SrIr4B4 (P42/n) | r2SCAN | formation energy -0.5 eV per atom
cadmium arsenate (P21/c) | r2SCAN | mean Bader basin volume (Cd) 15.8 Å³ | mean Bader basin volume (As) 7.7 Å³ | mean Bader basin volume (O) 15.1 Å³